half-Heusler LiCaP (F-43m)
functional: GGA-PBEsol
remark: without LO-TO splitting
highest phonon wavenumber at q = 0 (without LO–TO splitting): 295 cm⁻¹

Zr3NbSi2C2 (P3m1)
functional: WC
DOS near E_F (about ±0.2 eV): 0.493 states/eV per atom

Mn4Pt4BiSb3 (P-43m)
functional: PET-OMat-S (machine-learned potential)
aggregate compressional wave velocity V_P: 3.755 km s⁻¹
v_t (polycrystal): 1.838 km s⁻¹
Debye temperature (elastic): 224.6 K

ordered Na0.5Li1.5BeTeS (Cm)
functional: HSE
average distance from S to its 2 nearest neighbors: 2.087 Å
average distance from Te to its 2 nearest neighbors: 2.527 Å

MgCdZnO3 (R3m)
functional: r²SCAN+rVV10
enthalpy of formation: -1.88 eV atom⁻¹

cadmium hexafluorozirconate (Fm-3m), at 16 GPa
functional: GGA-PBEsol
min. optical phonon freq. at Γ (imag. as negative): -148.2 cm⁻¹
average electronic part of the relative permittivity: 2.213
mean long-wavelength refractive index: 1.488
linear birefringence (e-ray index minus o-ray index): 0.000

ordered In0.5Al0.5As0.5Sb0.5 (Pmm2), -3.6% biaxial strain in the (100) plane, other dimensions held
functional: GGA-PBEsol
calculated band gap: 0.55 eV

MgTaCu4 (F-43m)
functional: GGA-PBEsol
K_0: 153 GPa

MgRh2In (P4/mmm)
functional: r²SCAN
in-plane ρλ product: 12.61 10⁻¹⁶ Ω m²
c-axis resistivity scaling figure of merit (ρ_0λ): 12.65 10⁻¹⁶ Ω m²

Ag3CuCl4 (I-42m), +1.2% biaxial strain in the (100) plane
functional: GGA-PBEsol
calculated band gap: 0.42 eV

monoclinic silicon monoarsenide, at 6 GPa
functional: PET-OMat-S+D3(BJ) (machine-learned potential)
V/N: 19.1 Å³/atom

SnSi7 (R3m), -3% biaxial strain in the (0001) plane
functional: GGA-PBEsol
V/N: 20.6 Å³/atom